First-principles data

Formula & Symmetry & System & Method & Result \\
\hline
Sn3GeSSe7 & No. 156 & bromine on the selenium site (site 6 of 7), 1 of 21 replaced & rVV10 & substitution energy -0.82 eV \\
Zr4Sb2AsP & No. 164 & - & HSE06 & computed band gap 0.00 eV \\
TaMo3 & Fm-3m & (110) surface, 6.7 Å film & PBEsol & surface energy 3.23 J/m² \\
YInAl6N8 & No. 6 & neutral vacancy on the aluminum sublattice (site 2 of 6), cell size N_atoms = 32 & r2SCAN & net spin moment of the cell 3 μB; largest spin moment on one atom 0.621 μB \\
ScFeCo2C & No. 123 & - & r2SCAN & lattice constant a 3.811 Å; lattice constant c 3.806 Å; density 6.930 g/cm³; mean distance to the nearest neighbour 2.062 Å; mean distance from Fe to its 2 nearest neighbours 1.903 Å \\
Ge2PN3 & No. 4 & - & r2SCAN & density 4.944 g/cm³; mean distance to the nearest neighbour 1.667 Å; lattice constant a 4.577 Å; lattice constant b 5.904 Å; lattice constant c 5.426 Å; β of the conventional cell 90.47 ° \\
ScTi7Ni4 & No. 74 & pair arrangement: intermediate & PBEsol & density of states within about 0.4 eV of the Fermi level 1.375 states/eV per atom; interaction energy of the pair (negative for attraction) 0.007 eV \\
TiNbMo4(100) slab & No. 65 & d_slab = 8.9 Å & r2SCAN & density of states within about 0.2 eV of the Fermi level 0.831 states/eV per atom \\
Mg2Si & Pnma & Ge substituting for Si, 1 in 16 & PET-OMAD-S (machine-learned potential) & substitution energy -0.37 eV \\
Zr4RhCo & I422 & - & PBEsol & density of states within about 0.4 eV of the Fermi level 1.246 states/eV per atom \\
RbKHgTe & No. 216 & lithium on the potassium site, 1 of 8 replaced & r2SCAN+D3(BJ) & substitution energy 0.77 eV \\
Sc4Pt2AgCu & No. 166 & neutral copper antisite on the silver site, cell size N_atoms = 32 & HSE06 & density of states within about 0.4 eV of the Fermi level 0.502 states/eV per atom \\
CsRb4Br5(100) slab & No. 71 & d_slab = 9.8 Å & r2SCAN & surface energy 0.22 J/m² \\
MgFePO5 & No. 1 & neutral interstitial hydrogen atom, cell size N_atoms = 32 & r2SCAN & computed widest gap near the Fermi level 1.226 eV; computed gap between filled and empty levels 0.000 eV \\
Pd5Te & C2/m & (010) surface, 4.0 Å film & r2SCAN & surface energy 1.44 J/m² \\
CsKS & No. 62 & - & HSE06 & mean electron effective mass 0.30 electron masses \\